DFT-r2SCAN run on BaIrF6 in R-3, #148 (remark: the magnetic order is undecided) finished: max. atomic moment = 0.51 μB, magnetization = 0.10 T, energy of the lowest non-ferromagnetic order relative to the ferromagnetic state = 0.0 meV per magnetic atom